r2SCAN on HSE06 geometries gives S_N–C_N in c-BN (charge +1, spin 1/2, about Cs symmetry, nucleus: B with 3 N at 1.54 to 1.55 Å and 1 C at 1.70 Å, 1.7 Å from the atom with the most spin) a boron-11 quadrupole coupling constant (QCC) of 0.81 MHz and a net unpaired spin inside the atomic Voronoi polyhedron of 0.105 electrons.